a-Al$_2$O$_3$ between molybdenum (110) contacts, Mo atom (bonded to 3 Al at 2.63 to 3.09 Å and 10 Mo at 2.68 to 3.23 Å; in the electrode's outer plane) in a stack | PBEsol ΔSCF on r2SCAN geometries (remark: atoms' shifts narrowly missed their lab check; one small model of the interface; the stack has a lower, rebuilt form) | Fermi-level-referenced Mo 3d5/2 binding energy (calibrated with one measured line): 227.96 eV | E$_B$(Mo 3d) − mean E$_B$(Mo 3d, electrode interior): -0.17 eV | initial-state component of the molybdenum 3d chemical shift from the mean peak position inside the electrode: -0.16 eV | final-state component of the Mo 3d CLS (vs. mean line in the electrode interior): -0.01 eV
amorphous InGaZnO4, O atom (bonded to 2 In and 1 Ga; 2.93 Å from the defect) at an O vacancy holding one H (charge -1; as H on metal; the missing O was bonded to 3 In and 1 Zn; nearest metals Zn at 1.6 Å, In at 2.0 Å, In at 2.3 Å, In at 2.5 Å and Ga at 3.6 Å) | DFT-r2SCAN (remark: not checked against measurements; a learned potential made the glass; metals trap two of the electrons, and in HSE06 such forms are almost never as stable as charge +1; without the cell's charged background, about 0.2 eV higher per unit of positive charge; with the core hole its sign may differ) | O 1s binding energy shift without final-state effects, relative to the O average in the defect-free film: -0.32 eV | O 1s binding energy shift in the initial-state approximation, relative to the same atom without the defect: -0.16 eV
sinoite (disilicon dinitride oxide), phosphorus at the silicon position next to boron at the silicon position, charge 0, atom: P with 1 O at 1.48 Å and 3 N at 1.68 Å, part of the defect | HSE06 ΔSCF on r2SCAN geometries (remark: such values missed their lab check, which had only other elements) | P 2p XPS chemical shift vs. P on the Si site (q = +1): -1.93 eV
orthorhombic TiPtSi [Pnma, orthorhombic], structure optimized with r2SCAN, axes chosen so that c > a > b | DFT-HSE06 | v$_F$ (Fermi-surface average): 3.02 ×10⁵ m/s
MoOF* → MoF* + O* on Mo(110) already carrying 8.9 × 10¹⁴ C adatoms/cm², surface cell area 1.12 nm² | r2SCAN+rVV10//rev-vdW-DF2 (remark: the same calculation in rev-vdW-DF2 missed its lab check on clean surfaces' barriers; the surface itself rearranges; the layer rearranges into a higher form than its reference, and a lower one may exist; the layer has a lower arrangement that the search missed; may include a further rebuilding of the surface) | E$_{TS}$ − E(separately adsorbed products): 1.30 eV
otherwise H-covered Si(001)-2×1, strained by −3.0% in its plane, reaction Cl* + H* → HCl(g) (recombinative desorption) at neighbouring atoms of two dimers in one row (Si-Cl and Si-H), 2.22 nm² cell | HSE06-D3(BJ)//r2SCAN+rVV10 with a ωB97M-V cluster correction (remark: not checked against measurements; a state with two lone dangling bonds may have a lower, spin-polarized form) | reaction energy to the adsorbed products, before desorption: 3.10 eV
dissociative electron capture by gaseous MnBr$_2$ to give MnBr⁻ and atomic bromine | CCSD(T)//ωB97X-D3(BJ) (remark: not checked against measurements) | minimum energy thermochemically required for the reaction at 0 K: 2.41 eV
the reaction SiH3N(CH3)2* → SiH2N(CH3)2* + H* on Si-terminated tetragonal WSi2(112) | harmonic transition-state theory on r2SCAN+rVV10//rev-vdW-DF2 (remark: the same calculation in rev-vdW-DF2 missed its lab check on barriers; the saddle has no imaginary mode on a rigid slab) | decadic logarithm of the forward rate coefficient in s⁻¹ at 200 °C: 8.4 | decadic logarithm of the forward rate coefficient in s⁻¹ at 300 °C: 9.0 | decadic logarithm of the forward rate coefficient in s⁻¹ at 400 °C: 9.4 | log₁₀(k_−1/s⁻¹), reverse step, per site with θ = 1 for each reacting adsorbate, T = 300 °C: -1.2 | log₁₀ of the surface reaction probability per collision from the gas phase at 300 °C: 0.0
the gas-phase dissociative electron attachment e⁻ + c-Si6H12 → H11Si6 (SMILES [SiH]1[SiH2][SiH2][SiH2][SiH2][SiH2]1) + H⁻, parent molecule: cyclohexasilane | ωB97M-V//ωB97X-D3(BJ) (remark: not checked against measurements) | minimum energy thermochemically required for the reaction at 0 K: 2.87 eV
(0001)-oriented wurtzite Al$_{0.67}$Sc$_{0.33}$N between short-circuited nitrogen-terminated ZrN(111) electrodes, film thickness: 8 cation planes, alloy order: zigzag minority-cation chains, electrodes: rock-salt ZrN strained to the film, interfaces: abrupt, single domain, plane order: tail to head of P | r2SCAN+rVV10 (remark: not checked against measurements; an electrode reconstructed) | layer-projected DOS at the Fermi energy, cation layer 7: 0.00027 per eV per cation | layer-projected DOS at the Fermi energy, cation layer 8: 0.00095 per eV per cation
free pair of neutral hydrogen and fluorine atoms, lowest electronic state found, interaction energy divided by the bare nuclear Coulomb repulsion | scalar-relativistic r2SCAN (remark: not checked against measurements) | screening function χ at an internuclear separation of 0.05 Å: 0.745 | screening function χ at an internuclear separation of 0.07 Å: 0.673 | screening function χ at an internuclear separation of 0.1 Å: 0.586 | screening function χ at an internuclear separation of 0.125 Å: 0.525 | screening function χ at an internuclear separation of 0.15 Å: 0.470 | screening function χ at an internuclear separation of 0.2 Å: 0.373
Mn at the [0001]-tilt Σ7 (21$\bar{3}$0) symmetric grain boundary in hcp Ru, substitutional solute on the Ru site, 3.28 atoms nm⁻² | DFT-r2SCAN | shortest Mn–Ru interatomic distance: 2.69 Å | net Bader charge of the Mn solute atom: 0.83 e | additional expansion perpendicular to the boundary plane vs. the clean boundary: 0.07 Å | magnetic moment at the Mn solute site: 3.96 μ_B
amorphous In-Ga-Zn oxide (In:Ga:Zn = 4:2:3), In atom (with a share of the trapped electrons; neighbours O at 2.19, 2.20, 2.24, 2.28 and 2.63 Å; nearest metal Ga at 2.78 Å; 1.84 Å from the defect) at an O vacancy (charge 0; the missing O was bonded to 2 In and 1 Ga; nearest metals Ga at 1.4 Å, In at 1.8 Å, In at 2.3 Å, Zn at 2.7 Å and Zn at 3.4 Å) | DFT-r2SCAN (remark: a learned potential made the glass) | gain ΔN$_s$ in sphere-integrated s-state occupation, referenced to the same atom in the defect-free system: 0.12
dissociative (e,2e) reaction of gas-phase HfClBr$_2$ leading to neutral HfBr$_2$ and the Cl⁺ ion | CCSD(T)//ωB97X-D3(BJ) (remark: not checked against measurements) | minimum energy thermochemically required for the reaction at 0 K: 18.01 eV
CH$_3$C(O)O* → CH$_3$CO* + O* on Ir(211) | r2SCAN+rVV10//rev-vdW-DF2 (remark: the same calculation in rev-vdW-DF2 missed its lab check) | activation energy from the adsorbed reactant: 1.31 eV
CH$_2$C(CH)O(a) → CH$_2$CCH(a) + O(a) on the Si-terminated (111) face of NiSi$_2$ | optB88-vdW//rev-vdW-DF2 (remark: not checked against measurements) | energy of reaction with all species adsorbed separately: 0.34 eV